[PBE+D3(BJ)] CdI2-type hafnium diselenide: bulk modulus = 37 GPa
[SevenNet-0 (machine-learned potential)] LiGaS2 [R3m]: bulk modulus = 28 GPa
[GGA-PBE] rock-salt indium phosphide: bulk modulus = 74 GPa; vs experimental value: bulk modulus 130 GPa (NaCl, high-pressure phase, extrapolated to zero pressure, ADXD)
[GGA-PBEsol] intermetallic TiTaW [Imma]: bulk modulus = 211 GPa